DFT results

## orthorhombic Ru2TaW [Pmmm]
PBEsol results
electronic density of states near the Fermi level (within about 0.2 eV): 1.053 states/eV per atom
⟨vF⟩: 4.272 10⁵ m/s